DFT results

InGa5N6 (space group P4/mmm) by PBE0 -> calculated E_gap 1.55 eV
TiCrN2 (space group P4/mmm), -3% [001] uniaxial strain by PBE -> calculated E_gap 0.00 eV